OFR2 gives tetragonal AgBGeO₄ [I4̄] (remark: doubtful: it includes the strain energy of another functional's geometry) a formation enthalpy of -1.57 eV/atom.